Calculated properties

H$_2$Se adsorbed on the bare (110) facet of W, 0.88 intact molecules per nm² / r2SCAN+rVV10 (remark: at best metastable, as a reacted form is lower in r2SCAN+rVV10) / shortest Se-W bond length between adsorbate and surface: 2.58 Å / maximum adsorption-induced Se–H bond length change: 0.035 Å